Li2AlIrO4 (space group P2/m)
functional: HSE06
lowest optical phonon at the zone centre (negative if imaginary): 122.6 cm⁻¹

P-Ti3AlC
functional: GGA-PBEsol
lowest optical phonon at the zone centre (negative if imaginary): 227.2 cm⁻¹

cubic double perovskite strontium aluminum tantalate
functional: HSE06
lowest optical phonon at the zone centre (negative if imaginary): 52.75 cm⁻¹

Ta5Ru (space group Cmmm)
functional: HSE06
lowest optical phonon at the zone centre (negative if imaginary): 105.6 cm⁻¹

Pb2CuS3 (space group Immm)
functional: GGA-PBEsol
lowest optical phonon at the zone centre (negative if imaginary): 32.90 cm⁻¹

distrontium copper trioxide (space group Immm), -1.2% (001) biaxial strain
functional: HSE12
lowest optical phonon at the zone centre (negative if imaginary): 118.5 cm⁻¹

NaGeH (space group P21/m), constrained to the NaSnH lattice
functional: MACE-MPA-0 (machine-learned potential)
lowest optical phonon at the zone centre (negative if imaginary): 64.84 cm⁻¹

Zr2VAl3 (space group R-3m)
functional: GGA-PBEsol
lowest optical phonon at the zone centre (negative if imaginary): 132.3 cm⁻¹